Simulation summary

- In2GaPAs2 (P1), neutral In-on-Ga antisite (next to 3 As and 1 P), 24-atom cell: PBE average outward displacement of the defect's nearest neighbors 0.121 angstrom, greatest distance moved by any host atom 0.150 angstrom